Computed values

* SrAgZn2Ge (strontium silver zinc germanide) (Imm2, no. 44): r2SCAN ratio of absorption cross-section to particle volume for a small sphere suspended in water at wavelengths of 400 to 700 nm 17 μm²/μm³, ratio of absorption cross-section to particle volume for a small sphere suspended in water at wavelengths of 700 to 1350 nm 7.3 μm²/μm³
* Ti8Nb2CrSb5 (titanium niobium chromium antimonide) (I422, no. 97): r2SCAN modulus of the Ti atomic spin moment with SO coupling 0.29 μB, modulus of the Cr atomic spin moment with SO coupling 2.64 μB
* CrICl2 (C2/m, no. 12): r2SCAN+U+rVV10 shifted to the HSE06 gap long-wavelength refractive index 2.19, high-frequency dielectric constant 4.79, n(589 nm) 2.35, Δn (long-wavelength limit) 0.257, optical birefringence at 589 nm 0.359, Abbe number 7.9
* Cs3Fe2Cl8 (C2/m): r2SCAN+U+rVV10 average net Bader charge per Cs atom 0.88 e, average net Bader charge per Fe atom 1.48 e, average net Bader charge per Cl atom -0.70 e
* ordered LaAgGe0.5Si0.5 (P3m1, no. 156): r2SCAN average net Bader charge per La atom 1.58 e, average net Bader charge per Ag atom -0.60 e, average net Bader charge per Ge atom -1.01 e, average net Bader charge per Si atom -0.97 e
* Sc2Fe5SiB2 (Pbam, no. 55): r2SCAN bulk resistivity times mean free path along the axis where the product is largest 43.4 ×10⁻¹⁶ Ω m²
* Y6SbP2Se3 (C2/m, no. 12): r2SCAN energy width ΔE of the hyperbolic window 0.00 eV, ⟨ε2^inter⟩ (800–2500 nm) 15
* TlAgCeF6 (thallium silver cerium fluoride) (P-31c, no. 163): r2SCAN ⟨V_Bader⟩(Tl) 32.6 Å3, ⟨V_Bader⟩(Ag) 21.2 Å3, ⟨V_Bader⟩(Ce) 16.0 Å3, ⟨V_Bader⟩(F) 18.0 Å3
* CsZnScSe3 (cesium zinc scandium selenide) (Cmcm, no. 63): r2SCAN+rVV10 average net Bader charge per Cs atom 0.81 e, average net Bader charge per Zn atom 0.73 e, average net Bader charge per Sc atom 1.82 e, average net Bader charge per Se atom -1.12 e
* ScCrAsO6 (P4_2nm, no. 102): r2SCAN+U principal component of the electric field gradient at the scandium site 2.38 ×10²¹ V/m², scandium electric field gradient (EFG) asymmetry parameter 0.52, magnitude of CQ(Sc) 12.6 MHz, frequency of the uppermost Sc NQR line 2.63 MHz, principal component of the electric field gradient at the chromium site -9.01 ×10²¹ V/m², chromium electric field gradient (EFG) asymmetry parameter 0.16
* BaCaTiO4 (P21/m): r2SCAN incompressibility K 54.8 GPa
* Na2Cu(OH)4 (Pna2_1, no. 33): r2SCAN heat of formation -1.23 eV atom⁻¹